harmonic transition-state theory on optB88-vdW//rev-vdW-DF2 run on surface decomposition of SiHI* to SiI* + H* on the Si termination of NiSi2(111) (remark: the same calculation in rev-vdW-DF2 missed its lab check on barriers) finished: log10 of the forward rate constant in s⁻¹ at 200 °C = 10.2, log10 of the forward rate constant in s⁻¹ at 300 °C = 10.7, log10 of the forward rate constant in s⁻¹ at 400 °C = 11.0, log10 kb (s⁻¹ per site, unit coverages) at 300 °C = 8.4
rev-vdW-DF2//r²SCAN+rVV10 run on α-AlF3(01-12) (CN = 5 site), ligand transfer F* + GeCl4 → Cl* + GeFCl3, which hands Cl to a top Al atom (originally bonded to 5 F), in-plane supercell area: 1.92 nm2 (remark: not checked against measurements; the ligand ends on another atom) finished: overall reaction energy, separated reactants to separated products = 0.46 eV, desorption energy of the product molecule = 0.57 eV
RPBE//rev-vdW-DF2 run on reaction 5 MoO2Br2(g) + 4 Si2Cl6(g) + 17 H2(g) → Mo5Si3(s) + 5 SiBr2Cl2(g) + 14 HCl(g) + 10 H2O(g) (remark: this method missed its lab check, putting depositions too far uphill) finished: ZPE-uncorrected reaction energy (electronic energies only) = 3.94 eV, ΔG at 200 °C with each gas at 1 bar = 2.77 eV, ΔG at 300 °C with each gas at 1 bar = 2.17 eV, ΔG at 400 °C with each gas at 1 bar = 1.62 eV
detailed balance with unit sticking on RPBE//rev-vdW-DF2 run on RhCl(CO)2 adsorbed on the Rh (111) facet (remark: the same calculation in rev-vdW-DF2 missed its lab check on binding energies) finished: desorption rate constant at 200 °C, log10(k/s⁻¹) = -1.7, desorption rate constant at 300 °C, log10(k/s⁻¹) = 1.7, desorption rate constant at 400 °C, log10(k/s⁻¹) = 4.1
RPBE//rev-vdW-DF2 run on Me-amd adsorbed on Al/Ni-terminated NiAl(110) precovered with 4.9 CN per nm², 1.64 nm² cell, Me-amd: N,N'-dimethylacetamidinate (remark: the same calculation in rev-vdW-DF2 missed its lab check on clean surfaces) finished: ΔE_form with CH4, NH3 and H2 gases as the energy reference = 4.84 eV
RPBE//r²SCAN+rVV10 run on clean TiN (100) facet, reaction Ru(chd)(CO)3 → RuC9H8O3* (in which its C bonds to the surface's N; Ru(chd)(CO)3 = tricarbonyl(1,3-cyclohexadiene)ruthenium), 1.16 nm² periodic slab model (remark: not checked against measurements) finished: energy of the adsorbed products relative to the separated reactants = 0.97 eV
RPBE ΔSCF on r²SCAN+rVV10 geometries run on bare Ta(110) surface, surface Ta atom (bonded to H and 10 Ta, and to Cl of the adsorbate; 0.1 Å above the adsorbate-free surface's top heavy atom) beside reacted HCl (split into Cl (on Ta) and H (on Ta)), coverage 0.81 × 10¹⁴ cm⁻² (remark: other products may be lower) finished: Ta 4f7/2 binding energy (referenced to the Fermi level, calibrated to one measured line) = 22.15 eV, Ta 4f7/2 core-level shift with respect to the substrate line = 0.58 eV
r²SCAN+rVV10 run on free-standing (-101) slab of monoclinic (P21/c) Hf0.5Zr0.5O2 with 8 cation layers, Hf planes alternating with Zr planes, H2O coverage: 4 per 35 Å² cell on each face (remark: not checked against measurements) finished: interlayer spacing between cation layers 1 and 2 (numbered from the surface, averaged over both faces) = 2.025 Å, interlayer spacing between cation layers 2 and 3 (numbered from the surface, averaged over both faces) = 1.992 Å, interlayer spacing between cation layers 3 and 4 (numbered from the surface, averaged over both faces) = 1.983 Å, interlayer spacing between cation layers 4 and 5 (numbered from the surface, averaged over both faces) = 1.984 Å
RPBE//r²SCAN+rVV10 run on pristine Cu(100), MoOCl4 adsorbed, 1.01 nm² periodic slab model (remark: not checked against measurements; a structure isn't fully relaxed) finished: E_ads of the molecule (negative = bound) = -1.17 eV
DD-PBE0 on HSE06 geometries run on bixbyite In2O3, defect pair of interstitial hydrogen and zinc on the indium site, charge +1, spin 1/2, on the In site with 6 O at a mean 2.19 Å, about C1 symmetry, nucleus: Zn with 4 O at 1.97 to 2.12 Å, part of the defect, 2.61 Å from the atom with the most spin (remark: the isotropic part lacks core polarization) finished: isotropic part of the zinc-67 hyperfine coupling = -20.3 MHz, ⁶⁷Zn dipolar hyperfine coupling T (A∥ = a_iso + 2T) = 1.44 MHz
DFT (r2SCAN) run on interstitial O at the metastable form of the coincidence interface of C54 TiSi2(001) with N-terminated TiN(111), one solute per 1.38 nm² of interface, 7:19 surface-cell match, rotation angle 4.2°, TiN under -3.1% and -3.6% in-plane strain, a shortest, c longest (remark: not checked against measurements; an idealized interface, with no sites tried inside the TiN; the clean interface may be only metastable; the fracture surfaces are metastable; the host has moments that may be an artifact; the conductor would break within itself first) finished: fracture-surface segregation energy of an interstitial solute relative to bulk TiSi2, solute on the TiN side (negative if bound) = 0.75 eV
PBEsol + dilute-defect thermodynamics run on TiSi in Pnma, interstitial Si, in an open site, not as a dumbbell, lowest such form found (remark: not checked against measurements) finished: apparent activation energy of defect formation at 300 °C in the perfectly stoichiometric compound = 4.16 eV, effective formation energy at 300 °C with 0.2 at.% excess Si = 2.48 eV, effective formation energy at 300 °C with 0.2 at.% excess Ti = 5.83 eV
rev-vdW-DF2//r²SCAN+rVV10 run on bare W(110), reaction Zr(NMe2)4 → Zr(NMe2)3* + NMe2* (Zr(NMe2)4 = tetrakis(dimethylamido)zirconium) at a full inhibitor layer of acetic acid (bound by AcOH → C2H3O2* + ½ H2; 7.4 per nm²), 1.48 nm² cell (remark: not checked against measurements; from a constrained structure, not a true saddle; the inhibitors move aside, over an unknown barrier) finished: apparent activation energy relative to the separated reactants = 5.94 eV, activation barrier from the adsorbed state = 6.45 eV, shift of the transition-state energy by the inhibitor, inhibited less uninhibited surface, each at its best site = 9.10 eV
optB88-vdW//rev-vdW-DF2 run on dissociation of adsorbed HCHO into adsorbed CH2 and O on Mo(111) (remark: not checked against measurements) finished: reaction energy with each species adsorbed separately = -0.95 eV
hybrid DFT (HSE06) run on P21/c Hf0.25Zr0.75O2 with 12.5% of the cations replaced by Gd, charge-balanced by O vacancies at 3.12% site concentration, stress-free, Zr21Hf7Gd4O62 SQS supercell, one configuration (remark: not checked against measurements; 4f levels left out) finished: calculated bandgap (counting any defect levels) = 5.21 eV
LAK on r²SCAN geometries run on amorphous InGaZnO4 (a-InGaZnO4), In atom (neighbours O at 2.08, 2.10, 2.11, 2.17, 2.24 and 2.31 Å; nearest metal Ga at 3.09 Å; 4.02 Å from the defect) at an O vacancy (charge +1; the missing O was bonded to 2 In and 1 Ga; nearest metals In at 2.1 Å, In at 2.2 Å, Ga at 3.0 Å, In at 3.2 Å and Ga at 3.5 Å) (remark: not checked against measurements; a learned potential made the glass; it may ionize in a larger cell; the isotropic part lacks core polarization; this form is never the stable one in HSE06) finished: a_iso(¹¹⁵In) = 89.0 MHz, ¹¹⁵In hyperfine interaction along the principal axis of weakest coupling = 86.0 MHz, ¹¹⁵In HFCC (intermediate-magnitude principal component) = 87.0 MHz, strongest principal hyperfine coupling to the indium-115 nucleus = 94.0 MHz
rev-vdW-DF2 run on SiHF adsorbed on the Si-terminated TaSi2(10-12) surface (remark: the surface itself rearranges) finished: d_min(Si_ads-Si_surf) = 2.42 Å, d_min(Si–Ta), adsorbate Si to surface Ta = 2.57 Å, d_min(H–Ta), adsorbate H to surface Ta = 1.97 Å, r(F–Si) within the adsorbate = 1.61 Å, r(Si–H) within the adsorbate = 1.62 Å
HSE06 (relaxed in HSE06) run on N on O's site in amorphous Ga-Zn oxide (Ga:Zn = 1:5), mean over sites, Fermi level at the conduction band minimum, against ½N2 and ½O2 (remark: a learned potential made the glass; not checked against measurements, and a related check on crystals missed) finished: formation energy of the defect in the +1 charge state = 5.82 eV, formation energy of the defect in the 0 charge state = 4.57 eV, formation energy of the defect in the -1 charge state = 3.62 eV
r²SCAN+rVV10 run on hydroxyl-covered (0001) face of alpha-Al2O3 with 15.3 bridged OH groups/nm², band of the O-H stretch of weakly hydrogen-bonded OH bonded to two Al (2 modes per cell) at the reacting site after the step O-H* + SiCl4 → O-SiCl3* + HCl, slab model with a cell area of 1.4 nm² (remark: such values missed their lab check in r2SCAN+rVV10; the product may have lower forms) finished: intensity-weighted average harmonic wavenumber = 3814 cm^-1, harmonic wavenumber after deuteration (H → D) = 2777 cm^-1
DFT (r2SCAN) run on wurtzite AlN, defect pair of a vacant nitrogen site and gallium on the aluminum site, most stable geometry for each charge state (remark: not checked against measurements) finished: lowest principal value of the force dipole tensor at defect charge q = -1, Fermi level at the top of the valence band (positive when it dilates the crystal) = -1.7 eV, elastic dipole P_mid (intermediate eigenvalue, positive for outward expansion of the crystal), charge -1, EF = VBM = 0.2 eV, largest principal value of the elastic dipole tensor in charge state -1 with the Fermi level at the VBM (positive for lattice expansion) = 9.9 eV
r²SCAN+rVV10 run on 2H-WSe2 in P63/mmc, Ba on W's site finished: nearest-neighbour distance dNN of Ba (neighbour: Se), charge +1 = 2.78 Å, off-center displacement of Ba (charge state +1) = 0.62 Å
B2GP-PLYP-D3(BJ)//ωB97X-D3(BJ) run on the gas-phase dissociative electron attachment e⁻ + ClCO → CO + Cl⁻ (remark: not checked against measurements) finished: reaction threshold energy from thermochemistry at 0 K = -3.20 eV
DD-PBE0 on HSE06 geometries run on beta-Si3N4 in P63/m, B on Si's site next to C on N's site, charge +1, spin 1/2, on the N site with 3 Si at a mean 1.73 Å, about C1 symmetry, nucleus: Si with 4 N at 1.70 to 1.91 Å, 2.71 Å from the atom with the most spin (remark: the isotropic part lacks core polarization) finished: Si-29 contact hyperfine constant = -20.3 MHz, anisotropic part b of the silicon-29 hyperfine interaction (where A∥ = a + 2b) = -2.10 MHz
CCSD(T)//ωB97X-D3(BJ) run on gas-phase EI fragmentation pathway C2HCl3 + e⁻ → [CCl2]⁺ + CHCl + 2e⁻, parent molecule: trichloroethylene (remark: a ground state's spin is unsure; spin-contaminated) finished: reaction threshold energy from thermochemistry at 0 K = 14.98 eV
optB88-vdW//rev-vdW-DF2 run on I loss from SiIN(C(CH3)(NCH3))(CH3)* to give SiN(C(CH3)(NCH3))(CH3)* + I* on the Ru/Si-terminated (110) facet of RuSi (CsCl prototype) (remark: not checked against measurements) finished: reaction energy with each species adsorbed separately = 0.22 eV
r²SCAN+rVV10 run on amorphous SiN:H containing 20 at.% hydrogen (modeled as Si44N62H26), reaction Si-H + H2S → Si-SH + H2 of one molecule with one Si-H bond, at one 1.48 Å bond picked for a low transition state, with the attacked Si bonded to 1 H and 3 N, and the leaving H to 1 Si, in the product (remark: the glass is a bond-switching model; other bonds change too) finished: distance from the molecule-derived S to the attacked Si site = 2.17 Å
r²SCAN+rVV10 run on bilayer of MoSSe (Se-Mo-S from the bottom) on WSe2 with its upper layer shifted 5/6 of the cell's long diagonal from AbA AbA stacking, sites lettered from the bottom, anions in capitals, strained to a common lattice, AbA BcB is at 1/3 (remark: not checked against measurements) finished: total energy relative to the AbA BcB configuration = 41.94 meV per unit cell, interlayer distance between facing atomic planes = 3.632 Å, ΔV (top vacuum − bottom vacuum) = -740.4 mV
harmonic transition-state theory on r²SCAN+rVV10//rev-vdW-DF2 run on reaction Ru(C2H5)Cp(CO)2* → Ru(CH3CH)Cp(CO)2* + H* on Ru(0001) precovered with 7.5 H per nm², periodic surface cell of 1.59 square nanometres (remark: the same calculation in rev-vdW-DF2 missed its lab check on clean surfaces' barriers; may be too fast, as any rise to the separated fragments isn't counted) finished: log10 of the forward rate constant in s⁻¹ at 200 °C = 12.2, log10 of the forward rate constant in s⁻¹ at 300 °C = 12.3, log10 of the forward rate constant in s⁻¹ at 400 °C = 12.5, log10(reaction probability per collision from the gas) at 300 °C, site blocking by the layer ignored = 0.0
B2GP-PLYP-D3(BJ)//ωB97X-D3(BJ) run on the gas-phase dissociative electron attachment e⁻ + FeBr2(CO) → FeBr2⁻ + CO (remark: not checked against measurements; spin-contaminated) finished: reaction threshold energy from thermochemistry at 0 K = -1.59 eV
r²SCAN on r²SCAN+rVV10 geometries run on B/P co-doped amorphous silica (3 B and 2 P per 14 Si, Si28B6P4O75 supercell), reaction B-O + NH3 → B-NH2 + H-O of one molecule with one B-O bond, mean value for 3 representative bonds (remark: the same calculation in r2SCAN+rVV10 missed its lab check on reaction energies; the glass is a bond-switching model) finished: energy change on reaction, starting from the free gas and the gas-free glass (negative when favoured) = 0.35 eV
DFT (r2SCAN) run on InGaZnO4 (R3m) with Al on 4% of the Ga sites (4.9×10²⁰ cm⁻³), crystal with Ga and Zn in separate layers, periodic array of neutral dopants, at the undoped r2SCAN lattice, site symmetry 3m (remark: not checked against measurements) finished: mean Al nearest-neighbour bond length = 1.866 Å, distance from Al to its closest neighboring atom = 1.838 Å, longest first-neighbour distance around the aluminum atom = 1.915 Å, off-site displacement of the aluminum atom = 0.01 Å, average nearest-neighbor distance of the replaced atom in the undoped crystal = 1.932 Å
a collision-limit estimate on ωB97M-V//PBE0-D3(BJ) run on gas-phase reaction BiMe2Et → BiMe2 + Et (remark: not checked against measurements) finished: log10 of an upper bound on the high-pressure rate constant in s⁻¹ at 200 °C = -2.6, log10 of an upper bound on the high-pressure rate constant in s⁻¹ at 300 °C = 1.2, log10 of an upper bound on the high-pressure rate constant in s⁻¹ at 400 °C = 3.9